Computed values

formula & symmetry & case & method & remark & result \\
\hline
Hf₀.₅Zr₀.₅O₂ (Pca2₁) doped with Si at 6.25% of the cation sublattice & - & fully relaxed, one Hf₁₅Zr₁₅Si₂O₆₄ SQS, uniform switching through the tetragonal P4_2/nmc structure & r2SCAN+rVV10 & not checked against measurements; the path passes a structure below both polar states; the tetragonal structure is distorted & switching barrier 13.7 meV per formula unit \\
alpha-quartz SiO2 & P3221 & As on Si's site next to S on O's site, charge +1 & r2SCAN & - & Bader charge of O (one atom 2.2 Å from the defect's centre) -1.34 e; Bader charge of O (one atom 2.3 Å from the defect's centre) -1.33 e; Bader charge of O (one atom 2.4 Å from the defect's centre) -1.32 e; Bader charge of Si (one atom 2.7 Å from the defect's centre) 3.13 e; Bader charge of O (one atom 3.1 Å from the defect's centre) -1.61 e; Bader charge of Si (one atom 3.2 Å from the defect's centre) 3.23 e \\
an O vacancy near the interface of amorphous HfO2 on amorphous InGaZn4O7 & - & 2.7 Å into the amorphous InGaZn4O7 from interface 1, at a site bonded to 1 Ga + 3 Zn & r2SCAN & one site in one model; includes a wider rearrangement of the stack; not converged with the cell's size; a lower structure may be missing; the same calculation in HSE06 missed its lab check & effective correlation energy U (charge +1) -1.31 eV \\
corundum (alumina) & - & copper substitutional on aluminum, charge-state-specific ground-state geometry & DD-r2SCAN & the supercell may bias an open shell's anisotropy; not checked against measurements & lowest principal value of the elastic dipole (positive if it expands the crystal) (charge 0) 2.9 eV; middle principal value of the elastic dipole (positive if it expands the crystal) (charge 0) 3.3 eV; highest principal value of the elastic dipole (positive if it expands the crystal) (charge 0) 3.3 eV \\